Calculated properties

At the r²SCAN level, tetragonal potassium iron oxide K₃FeO₂ [P4₁2₁2, #92] shows a mean atomic spin moment of iron including its induced spin density of 3 μB.